DFT results

PBE0-D3(BJ) predicts that the gas-phase reaction Mn(iPrCp)2 → Mn(iPrCp) + iPrCp (remark: a ground state's spin is unsure) has a shortest Mn-C distance to the leaving ligand in the reactant of 2.065 Å, a longest Mn-C distance to the leaving ligand in the reactant of 2.160 Å, a total Wiberg-Mayer bond order to the leaving ligand of 1.43, a Bader charge on the leaving ligand in the reactant of -0.46 e and an electronic dissociation energy to unrelaxed fragments of 362 kJ/mol.